Calculated properties

KNaH₂Se₂ (Pm) (keeping the KNaH₂S₂ lattice) was studied in PBE, where its average nearest-neighbor distance equals 1.932 Å and its d_avg (Se site to first-shell neighbours) equals 1.487 Å.